Computed values

When a single Cu adatom on Ta(110) with Pb in a quarter of its top layer is calculated with r²SCAN+rVV10 (remark: the added element's arrangement is assumed), the nearest Ta neighbor distance at the minimum-energy binding site is 2.61 Å, the h_ad at the global-minimum site (zero at the clean surface's outermost atom) is 1.23 Å, the QTAIM (Bader) charge at the minimum-energy site is -0.42 e and the magnitude of the Hirshfeld atomic spin population N↑ − N↓ of the adatom at the minimum-energy site is 0.00 μ_B.